GGA-PBE run on η-Ni3Ti in #194 finished: volumetric mass density = 7.90 g/cc, cohesive energy per atom = 5.38 eV atom⁻¹, total density of states (TDOS) at EF = 0.19 per eV per atom
r²SCAN run on antifluorite K2O in Fm-3m finished: volumetric mass density = 2.43 g/cc, energy above the lowest-energy combination of other phases = -194 meV atom⁻¹, cohesive energy per atom = 2.68 eV atom⁻¹; vs experiment: density = 2.35 g/cm³, cohesive energy = 789 kJ/mol (atomization enthalpy from thermochemical formation enthalpies)